Computed values

* Fe₂ZrScGeSi (001) in Pmma, orthorhombic: r2SCAN meta-GGA surface formation energy 1.44 J/m^2
* Rh₄Dy₃Ge₁₃ (211) in Pm3̄n, cubic: r2SCAN meta-GGA E_vac − E_F 4.31 eV
* Rb₂Ti₂O₅ (rubidium dititanate) in Cmce, orthorhombic: r2SCAN meta-GGA modulus of rigidity (G) 12 GPa, modulus of elasticity in tension 34 GPa
* Cr₈O₂₁ in P1̄, triclinic: r2SCAN+U modulus of rigidity (G) 17 GPa, modulus of elasticity in tension 43 GPa
* AlSmCaSiO₆ (011̄5) in R3, rhombohedral: r2SCAN meta-GGA surface formation energy 1.42 J/m^2
* Ba₂SiS₃F₂ (001) in Pnma, orthorhombic: r2SCAN+rVV10 surface formation energy 0.55 J/m^2
* ReMo₆Nb₁₁O₄₈ in P1, triclinic: HSE06 hybrid DFT heat of formation -2.36 eV atom⁻¹
* Rb₃BO₃ (rubidium orthoborate) in P2₁/c, monoclinic: r2SCAN meta-GGA bulk modulus K 29 GPa